Computed values

Crystal  System  Functional  Remark  ΔE$_{rxn}$ (species adsorbed separately) [eV]
reaction dmpd* + O* → CH3C(CH2)CC(CH2)CH3* + OH* on Ru(10-11)  dmpd: 2,4-dimethylpentadienyl  r2SCAN+rVV10//rev-vdW-DF2  not checked against measurements  0.16
cyclo[CCHCHCHCH](ads) + O(ads) → cyclo[CCCHCHCH](ads) + OH(ads) on Rh(211)  -  rev-vdW-DF2  not checked against measurements  0.12